Computed values

hexagonal YRuZn in P-6m2 | LDA | volume 18.0 Å³ per atom
orthorhombic TiCu3 in Pmmn, -3% uniaxial strain along [010] | EAM (force field) | volume 13.2 Å³ per atom